Calculated properties

GGA-PBEsol run on Sn4Si7C [No. 6] finished: volume = 22 Å³/atom
HSE06 run on Ba3Mn2FeO9 [No. 156] finished: net moment = 0.3 μB/atom
GW (G₀W₀@r2SCAN) run on tetragonal perovskite potassium metaniobate, +3.6% shear strain between [110] and [001] finished: computed smallest direct gap = 4.539 eV
HSE06 run on ZrPt2S4Te2 [No. 12] finished: computed band gap = 0.6 eV
WC run on CoReAs2 [No. 194] finished: density of states within about 0.2 eV of the Fermi level = 0.658 states/eV per atom
vdW-DF2 run on FeNbF6 [No. 225], no spin (remark: doubtful: it includes the strain energy of another functional's geometry) finished: energy relative to the ferromagnetic start = 1956 meV per Fe atom
r²SCAN run on Sc4PtNi2Al [No. 166], -1% biaxial strain in the (0001) plane finished: density of states within about 0.2 eV of the Fermi level = 0.609 states/eV per atom, energy relative to the unstrained cell = 2.084 meV/atom, mean in-plane stress, positive in tension = -1.969 GPa
LDA run on YNiAu4 [No. 216], on the lattice of YPdAu4 finished: density of states within about 0.2 eV of the Fermi level = 0.633 states/eV per atom
r2SCAN+SOC run on Nb4Ta3Mo2 [No. 164] finished: volume = 17 Å³/atom
mBJ run on BaCaMnO4 [No. 107], on the lattice of BaSrMnO4 finished: largest spin moment on one atom = 2.501 μB
GGA-PBEsol run on Cu2InGaS4 [No. 121], at 3 GPa finished: mean electron mass = 0.09 m_e
TM run on Mn7Ge [Fm-3m] finished: net moment = 3.0 μB/atom
GGA-PBEsol run on Tb2O2Se [I4/mmm] finished: largest spin moment on one atom = 5.796 μB; vs experiment: Tb2O2Se (P-3m1): ordered moment = 6.5 μB (for Tb, 1.5 K)
rev-vdW-DF2 run on Nb3B4 [Immm], +1.6% biaxial strain in the (010) plane finished: density of states within about 0.2 eV of the Fermi level = 0.298 states/eV per atom
r²SCAN run on ZrTi4Co [P4/mmm] finished: density of states within about 0.2 eV of the Fermi level = 0.946 states/eV per atom, spin polarisation near the Fermi level = -3.29 %, largest spin moment on one atom = 1.191 μB
r²SCAN run on V3PdCu [I4mm], +1.5% biaxial strain in the (001) plane finished: strain normal to the (001) plane = -1.681 %
MACE-MPA-0 (machine-learned potential) run on Zr3CoPd2Ge3 [Amm2] (remark: without LO-TO splitting) finished: top optical phonon = 237 cm-1
LC-ωPBE run on CsTaAs2O8 [No. 12], +0.5% biaxial strain in the (010) plane finished: computed smallest direct gap = 10.84 eV
r²SCAN run on Rh5Ge [No. 12] (remark: doubtful: it includes the strain energy of another functional's geometry) finished: energy of formation = -0.1 eV/atom
r²SCAN run on HfZrMo4O16 [No. 5], at 5 GPa finished: hole mass (harmonic mean over directions) = 1.908 m_e
LDA run on Ti2CoAl4 [No. 8] (remark: doubtful: it includes the strain energy of another functional's geometry) finished: energy of formation = -0.3 eV/atom
GGA-PBEsol run on Ba4Au2BiP [No. 47] finished: bulk modulus = 39 GPa
MACE-MPA-0+D3(BJ) (machine-learned potential) run on Ga3AlN3P [Imm2], Cm order with 42% unlike pairs finished: volume = 13 Å³/atom
MS0 run on NbMnAl [No. 194], spins alternating (0001) planes (remark: doubtful: it includes the strain energy of another functional's geometry) finished: energy relative to the ferromagnetic start = 570.1 meV per Mn atom